Calculated properties

| Crystal | Space group | Case | Method | Calculated HOMO-LUMO energy gap ΔEHL [eV] | Total spin moment per cell [Bohr magnetons] | Maximum site-projected spin moment [Bohr magnetons] |
|---|---|---|---|---|---|---|
| O2I | P21/c | neutral vacant I site (4-fold site), 24 atoms/cell | HSE06+D3(BJ) | 1.778 | 1 | 0.262 |